Task: estimate the LDA (VWN) result for SbNiF6 in R-3.
Answer: calculated band gap Eg 0.0 eV

Q: What does r²SCAN give for Au3Cu3Sn2 in Pmmm?
A: The calculated band gap Eg is 0.0 eV.